First-principles data

Q: What does r²SCAN give for a Ga atom (neighbours O at 1.85, 1.85 and 1.87 Å; H at 1.59 Å; nearest metal Ga at 2.98 Å; 1.59 Å from the defect) at an O vacancy holding two H (charge +1; as one H on metal and a hydroxyl; the missing O was bonded to 3 Ga; nearest metals Ga at 1.9 Å, Ga at 1.9 Å, Ga at 2.5 Å, Ga at 3.3 Å and Ga at 3.5 Å) in amorphous Ga₂O₃ (remark: a learned potential made the glass; this form is never the stable one in HSE06)?
A: The atomic s spin population ρs in the PAW sphere is 0.006 electrons, the atomic p spin population (PAW sphere) is 0.006 electrons and the atomic d spin population ρd within the PAW radius is 0.000 electrons.

Task: estimate the r²SCAN result for an O atom (neighbours Zn at 1.90 Å (which has 4 O), Zn at 1.94 Å (4 O), Zn at 1.98 Å (4 O), In at 2.12 Å (4 O); 2.99 Å from the defect) at an O vacancy (charge +1; the missing O was bonded to 3 In; nearest metals In at 1.9 Å, In at 2.0 Å, In at 2.2 Å, Zn at 3.1 Å and In at 3.2 Å) in amorphous InGaZnO₄ (remark: a learned potential made the glass; it may ionize in a larger cell; this form is never the stable one in HSE06).
Answer: atomic s spin population ρs in the PAW sphere 0.008 electrons and atomic p spin population (PAW sphere) 0.066 electrons